{"formula": "zinc metatitanate", "sg": "Cmc2_1", "xc": "PBEsol", "remark": "doubtful", "hole eff. mass (directional harmonic avg.) [m0]": 1.745}
{"formula": "strontium calcium cadmium selenide (SrCa4CdSe6)", "sg": "C2/m", "xc": "PBEsol", "hole eff. mass (directional harmonic avg.) [m0]": 0.400, "Hill shear modulus [GPa]": 30.25, "E_Hill [GPa]": 76.18, "maximum phonon frequency at Γ (simulation cell) [cm⁻¹]": 231.8, "VRH Poisson's ratio": 0.259, "longitudinal wave velocity of the polycrystalline aggregate [km/s]": 4.539}
{"formula": "strontium carbonate", "sg": "Imm2", "xc": "WC", "remark": "doubtful", "hole eff. mass (directional harmonic avg.) [m0]": 3.609}
{"formula": "magnesium mercury zinc sulfide (Mg2HgZn3S6)", "sg": "P3m1", "xc": "PBEsol", "hole eff. mass (directional harmonic avg.) [m0]": 0.482, "Hill shear modulus [GPa]": 23.23, "E_Hill [GPa]": 62.44, "second-order elastic constant C11 [GPa]": 97.67, "second-order elastic constant C12 [GPa]": 52.05}
{"formula": "lithium iron fluoride (LiFeF6)", "sg": "R-3", "xc": "LDA", "remark": "doubtful", "hole eff. mass (directional harmonic avg.) [m0]": 3.930}
{"formula": "CsAlC2O6", "sg": "R-3", "xc": "PBEsol", "remark": "doubtful", "hole eff. mass (directional harmonic avg.) [m0]": 3.890}
{"formula": "Bi2SeO6", "sg": "Ccce", "xc": "PBEsol", "remark": "doubtful", "hole eff. mass (directional harmonic avg.) [m0]": 1.569}
{"formula": "Rb2Cs2OBr2", "sg": "I4/mmm", "xc": "BLYP+D3", "remark": "doubtful: the gap is so narrow that the bands may be inverted", "hole eff. mass (directional harmonic avg.) [m0]": 0.892}
{"formula": "gold vanadium telluride (Au3VTe4)", "sg": "P-43m", "xc": "PBEsol", "hole eff. mass (directional harmonic avg.) [m0]": 0.268, "Hill shear modulus [GPa]": 14.43, "E_Hill [GPa]": 37.11, "second-order elastic constant C11 [GPa]": 48.68, "second-order elastic constant C12 [GPa]": 18.94}
{"formula": "strontium lead chloride (SrPbCl4)", "sg": "P4/mmm", "xc": "rSCAN", "hole eff. mass (directional harmonic avg.) [m0]": 1.333}
{"formula": "SrTaNO2", "sg": "I4cm", "xc": "MGGAC", "hole eff. mass (directional harmonic avg.) [m0]": 0.524}
{"formula": "CdGeTeO6", "sg": "P312", "xc": "AK13", "hole eff. mass (directional harmonic avg.) [m0]": 1.295}